First-principles data

With HSE06, we obtain for MgAg₂SiTe₂S₂ in C2 (remark: doubtful) a directionally averaged hole effective mass (harmonic mean) of 1.036 m_0.
Calculations on Mg2Cd4SSe5 in P1 with HLE17 yield a directionally averaged hole effective mass (harmonic mean) of 0.546 m_0.
With TASK, we obtain for a 2D form of KPb₂C₂O₆F in P6₃/mmc (1 monolayer) a directionally averaged hole effective mass (harmonic mean) of 2.115 m_0.
With r2SCAN+D3(BJ), we obtain for a 2D form of LuScS₂Br₂ in Pmm2 (1 monolayer) (remark: doubtful) a directionally averaged hole effective mass (harmonic mean) of 0.472 m_0.
With TM, we obtain for ThOHCl in R3̄m a directionally averaged hole effective mass (harmonic mean) of 0.947 m_0.
Calculations on NaLi2AgI4 in I-42m with LDA yield a directionally averaged hole effective mass (harmonic mean) of 0.943 m_0.
Calculations on GeBiSbSe₄ in Pm with rev-vdW-DF2 (remark: doubtful: the gap is so narrow that the bands may be inverted) yield a directionally averaged hole effective mass (harmonic mean) of 0.271 m_0.
With r2SCAN+SOC, we obtain for BaCuAs in P2₁3 a directionally averaged hole effective mass (harmonic mean) of 0.864 m_0.